Simulation summary

Formula  Case  Theory  Cu–P separation [Å]
gaseous Cu(PF3)⁻  singlet, anion of: (trifluorophosphine)copper  ωB97X-D3(BJ)  2.619